## Ga7AlAs8 (F-43m, No. 216)
r²SCAN results
isochoric specific heat at 298 K: 0.330 J/(g K)

## BaCa2P2 (P-3m1, No. 164)
r²SCAN+rVV10 results
isochoric specific heat at 298 K: 0.418 J/(g K)

## α-Sr3(PO4)2 (R-3m)
r²SCAN results
isochoric specific heat at 298 K: 0.504 J/(g K)

## KScTeSe (R3m, No. 160)
r²SCAN+rVV10 results
isochoric specific heat at 298 K: 0.330 J/(g K)

## Ga5As3S3 (Pmm2, No. 25)
r²SCAN results
isochoric specific heat at 298 K: 0.374 J/(g K)

## BiIn2Se4I (Pnma, No. 62)
r²SCAN+rVV10 results
isochoric specific heat at 298 K: 0.219 J/(g K)

## Li2UO4 (Pnma)
r²SCAN results
isochoric specific heat at 298 K: 0.431 J/(g K)

## HfTiSi2O8 (I-4m2, No. 119)
r²SCAN results
isochoric specific heat at 298 K: 0.483 J/(g K)

## ZnGaON (Pmc21)
r²SCAN results
isochoric specific heat at 298 K: 0.457 J/(g K)

## Ag2MgSnSe4 (I-42m, No. 121)
r²SCAN+rVV10 results
isochoric specific heat at 298 K: 0.282 J/(g K)

## Mg2Se3O8 (C2/c, No. 15)
r²SCAN results
isochoric specific heat at 298 K: 0.583 J/(g K)

## SrNi(SeO4)2 (R-3, No. 148)
r²SCAN+U results
isochoric specific heat at 298 K: 0.511 J/(g K)

## CuPtF6 (Cc)
r²SCAN results
isochoric specific heat at 298 K: 0.438 J/(g K)

## ZnAlBS4 (I-4, No. 82)
r²SCAN results
isochoric specific heat at 298 K: 0.606 J/(g K)

## trigonal lanthanum scandium borate
r²SCAN results
isochoric specific heat at 298 K: 0.625 J/(g K)

## YRhF6 (R-3, No. 148)
r²SCAN results
isochoric specific heat at 298 K: 0.543 J/(g K)

## Y3NiAlS7 (P63)
r²SCAN results
isochoric specific heat at 298 K: 0.467 J/(g K)

## KBa4Bi3O (I4/mcm, No. 140)
r²SCAN+rVV10 results
isochoric specific heat at 298 K: 0.177 J/(g K)

## BaZr(BO3)2 (barium zirconium borate) (R-3c, No. 167)
r²SCAN results
isochoric specific heat at 298 K: 0.472 J/(g K)

## CsC3N3Se3 (C2/c, No. 15)
r²SCAN+rVV10 results
isochoric specific heat at 298 K: 0.443 J/(g K)

## BaY2Te4 (Pnma)
r²SCAN+rVV10 results
isochoric specific heat at 298 K: 0.207 J/(g K)

## BaMg2Hf2O7 (I4/mmm, No. 139)
r²SCAN results
isochoric specific heat at 298 K: 0.363 J/(g K)

## olivine-type Mg2SiS4
r²SCAN results
isochoric specific heat at 298 K: 0.730 J/(g K)

## Cu6SnO8 (Fm-3m, No. 225)
r²SCAN results
isochoric specific heat at 298 K: 0.459 J/(g K)

## BaIn2(P2O7)2 (C2/c, No. 15)
r²SCAN results
isochoric specific heat at 298 K: 0.480 J/(g K)

## Rb2SnSbH (P21/m)
r²SCAN+rVV10 results
isochoric specific heat at 298 K: 0.261 J/(g K)

## Ca10(PO4)6Se (P-3, No. 147)
r²SCAN results
isochoric specific heat at 298 K: 0.681 J/(g K)

## Mg3ZnO4 (P-43m, No. 215)
r²SCAN results
isochoric specific heat at 298 K: 0.729 J/(g K)

## Rb2MoO2S2 (C2/c, No. 15)
r²SCAN+rVV10 results
isochoric specific heat at 298 K: 0.413 J/(g K)

## Zr3WN6 (Cmc21)
r²SCAN results
isochoric specific heat at 298 K: 0.336 J/(g K)

## LuNbO4 (lutetium niobate) (C2/m, No. 12)
r²SCAN results
isochoric specific heat at 298 K: 0.348 J/(g K)

## Zr2N2Se (P63/mmc, No. 194)
r²SCAN results
isochoric specific heat at 298 K: 0.344 J/(g K)